r2SCAN gives RbTl3Ta2S2Br10 (Pmm2) a mean distance from Rb to its 12 nearest neighbours of 3.701 Å.